Simulation summary

[r2SCAN meta-GGA] La5RhAg2 (Pnma): avg. Bader vol. (La) = 27.6 Å³, avg. Bader vol. (Rh) = 30.9 Å³, avg. Bader vol. (Ag) = 34.9 Å³
[r2SCAN meta-GGA] Ca-La-Zn compound CaLa₂Zn₂ (Cmcm): avg. Bader vol. (Ca) = 16.5 Å³, avg. Bader vol. (La) = 31.1 Å³, avg. Bader vol. (Zn) = 30.9 Å³
[r²SCAN+rVV10] Ga₂Se₂Te (Cc): avg. Bader vol. (Ga) = 15.8 Å³, avg. Bader vol. (Te) = 37.0 Å³, avg. Bader vol. (Se) = 33.1 Å³
[r²SCAN+rVV10] C₁₆H₂₁NOTi (P1̄): avg. Bader vol. (N) = 13.4 Å³, avg. Bader vol. (H) = 6.7 Å³, avg. Bader vol. (Ti) = 8.8 Å³, avg. Bader vol. (C) = 10.6 Å³, avg. Bader vol. (O) = 11.2 Å³